DFT results

| formula | space group | experiment | theory | remark | result |
|---|---|---|---|---|---|
| BaSrZnO3 | Cmcm, orthorhombic | - | HSE06 | - | electronic permittivity 3.41; refractive index 1.85; birefringence 0.100; reflectance below the gap 0.088; electronic polarisability 11.3 Å³ per formula unit |
| AgScSnS3 | Cmcm, orthorhombic | - | HSE06 | - | electronic permittivity 8.80; refractive index 2.97; birefringence 0.040; reflectance below the gap 0.246; electronic polarisability 23.3 Å³ per formula unit |
| TlNdSe2 | R-3m, rhombohedral | - | r2SCAN and r2SCAN+rVV10 | - | electronic permittivity 7.49; ionic permittivity 13.5; refractive index 2.74; birefringence 0.051; reflectance below the gap 0.216; electronic polarisability 19.8 Å³ per formula unit |
| Ba3V2Se8 | R-3m, rhombohedral | - | HSE06 | - | electronic permittivity 7.21; refractive index 2.69; birefringence 0.202; reflectance below the gap 0.209; electronic polarisability 61.2 Å³ per formula unit |
| CoSeO4·5H2O | P-1, triclinic | - | HSE06 | - | electronic permittivity 2.45; refractive index 1.56; birefringence 0.025; reflectance below the gap 0.049; electronic polarisability 14.4 Å³ per formula unit |
| Cu2HgSiSe2S2 | C2, monoclinic | - | HSE06 | - | electronic permittivity 7.62; refractive index 2.76; birefringence 0.113; reflectance below the gap 0.219; electronic polarisability 27.3 Å³ per formula unit |
| Ag4HfTe4 | I-42m, tetragonal | - | r2SCAN and r2SCAN+rVV10 | - | electronic permittivity 7.85; ionic permittivity 1.07; refractive index 2.80; birefringence 0.000; reflectance below the gap 0.225; electronic polarisability 44.3 Å³ per formula unit |
| AlSbSe3 | Cmc2_1, orthorhombic | - | r2SCAN and r2SCAN+rVV10 | - | electronic permittivity 8.30; ionic permittivity 12.9; refractive index 2.88; birefringence 0.546; reflectance below the gap 0.235; electronic polarisability 23.3 Å³ per formula unit |
| Ba3CaO4 | Amm2, orthorhombic | - | HSE06 | - | electronic permittivity 3.58; refractive index 1.89; birefringence 0.018; reflectance below the gap 0.095; electronic polarisability 17.7 Å³ per formula unit |
| Na2ZnAlF7 | Imma | - | r²SCAN | has imaginary modes | electronic permittivity 1.96; refractive index 1.40; birefringence 0.005; reflectance below the gap 0.028; electronic polarisability 7.57 Å³ per formula unit; highest polar longitudinal frequency 711 cm-1 |
| Cs2Hg3Se4 | Ibam | - | HSE06 | - | electronic permittivity 5.45; refractive index 2.33; birefringence 0.237; reflectance below the gap 0.160; electronic polarisability 41.2 Å³ per formula unit |
| strontium molybdate(VI) | P2_1/c, monoclinic | SrMoO4 (I41/a): refractive index = 1.91 (at 589 nm) | HSE06 | - | electronic permittivity 3.12; refractive index 1.77; birefringence 0.056; reflectance below the gap 0.077; electronic polarisability 9.23 Å³ per formula unit |
| Sr6MnIn(BO3)6 | P-1, triclinic | - | HSE06 | - | electronic permittivity 3.12; refractive index 1.77; birefringence 0.067; reflectance below the gap 0.077; electronic polarisability 38.1 Å³ per formula unit |
| monocalcium silicate | Imma, orthorhombic | CaSiO3 (wollastonite, triclinic, P-1): refractive index = 1.63 (at 589 nm, mean index), size of the birefringence = 0.014 (at 589 nm, natural mineral) | r²SCAN | - | electronic permittivity 3.55; ionic permittivity 15.1; refractive index 1.88; birefringence 0.006; reflectance below the gap 0.094; electronic polarisability 5.00 Å³ per formula unit |
| Sr3CaSb2S | Immm, orthorhombic | - | r2SCAN and r2SCAN+rVV10 | - | electronic permittivity 7.83; ionic permittivity 43.0; refractive index 2.80; birefringence 0.141; reflectance below the gap 0.224; electronic polarisability 40.1 Å³ per formula unit |
| Ba2MgTe3O12 | R-3m, rhombohedral | - | HSE06 | - | electronic permittivity 3.37; refractive index 1.84; birefringence 0.009; reflectance below the gap 0.087; electronic polarisability 27.6 Å³ per formula unit |